Computed values

Task: estimate the PBEsol on HSE06 geometries result for a Cr-on-In substitution (CrIn) in bixbyite In2O3 (charge +1, spin 1, on the In site with 6 O at a mean 2.19 Å, about C2 symmetry, nucleus: In with 6 O at 2.12 to 2.32 Å, 3.37 Å from the atom with the most spin, mean of 2 alike).
Answer: ¹¹⁵In nuclear quadrupole coupling constant -98.3 MHz and spin-up minus spin-down electron count in the atom's Voronoi cell 0.004 electrons